HSE06 run on InSnSb in P3m1, No. 156, uniaxial strain ε = +1.5% along [0001] finished: density of states within about 0.2 eV of the Fermi energy = 0.309 states/eV per atom, average Fermi velocity = 10.40 10⁵ m/s
r²SCAN+D3(BJ)-ATM run on WCu3 in Pmm2 finished: density of states within about 0.2 eV of the Fermi energy = 0.525 states/eV per atom, average Fermi velocity = 3.599 10⁵ m/s
HSE06 run on Mg₂CuIn in Cmmm, No. 65 finished: density of states within about 0.2 eV of the Fermi energy = 0.226 states/eV per atom, average Fermi velocity = 12.71 10⁵ m/s
AM05 run on MgYZn₂Pb in I-4m2, No. 119 finished: density of states within about 0.2 eV of the Fermi energy = 0.254 states/eV per atom
r2SCAN run on BaScB₂O₆ in R-3, No. 148 finished: density of states within about 0.2 eV of the Fermi energy = 0.467 states/eV per atom, polycrystalline shear modulus in the Voigt-Reuss-Hill approximation = 28.25 GPa, Young's modulus (Voigt–Reuss–Hill average) = 76.28 GPa, C11 = 197.3 GPa, C12 = 79.38 GPa, C13 = 50.22 GPa
PBEsol run on IrRh₃ in Pmmm, No. 47 finished: density of states within about 0.2 eV of the Fermi energy = 1.191 states/eV per atom, average Fermi velocity = 4.433 10⁵ m/s, direction-averaged Drude plasma frequency = 9.002 eV, mean ρ0 × λ over crystal directions = 3.928 10⁻¹⁶ Ω m²
HSE06 run on ScRuNiIn in F-43m, No. 216 finished: density of states within about 0.2 eV of the Fermi energy = 0.238 states/eV per atom, average Fermi velocity = 4.475 10⁵ m/s, polycrystalline shear modulus in the Voigt-Reuss-Hill approximation = 74.35 GPa, Young's modulus (Voigt–Reuss–Hill average) = 191.7 GPa, C11 = 228.1 GPa, C12 = 113.1 GPa
HSE06 run on MgAg2Al2 in C2/m finished: density of states within about 0.2 eV of the Fermi energy = 0.207 states/eV per atom